PBEsol+DMFT predicts that B3 C1 Fe1 Mn3 (Pm, monoclinic) (+1.6% biaxial strain in the (001) plane) has a theoretical energy gap of 0.00 eV.
HSE06@PBE gives O8 Sr3 Ta2 (R-3m, rhombohedral) (+2% uniaxial strain along [1-100], other dimensions held) a theoretical energy gap of 5.66 eV.
vdW-DF3-opt2 predicts that Ag6 Ga1 Hg1 (P4/mmm, tetragonal) has a theoretical energy gap of 0.00 eV.
HSE06 hybrid DFT gives Hf2V2SiGe (I4mm) a theoretical energy gap of 0.00 eV.